Computed values

[r2SCAN+rVV10] clean a-InGaZnO4 slab, surface O atom (bonded to Ga, and to Si of the adsorbate; 0.2 Å above the adsorbate-free surface's top heavy atom) beside reacted SiH4 (split into SiH3 (on O) and H (on Ga)), surface concentration Γ = 0.86 nm⁻² (remark: one small patch, and a learned potential made the glass; other products may be lower): bonded O–Ga distance = 1.79 angstrom, d(O–Si_ads) = 1.64 angstrom